TiN(111), with a full layer of NH in the places of the next N, adsorbed atomic O, coverage 1.08 per nm² by r2SCAN on r2SCAN+rVV10 geometries (remark: an idealized termination; a bond of the surface opens) => Φ_(surface+adsorbate) 3.90 eV